DFT results

La-Pt-Cu compound La₂Pt₅Cu₅ (Pmmm, no. 47) by DFT (r2SCAN) → Bader volume averaged over La sites 20.3 Å³, Bader volume averaged over Pt sites 20.4 Å³, Bader volume averaged over Cu sites 12.1 Å³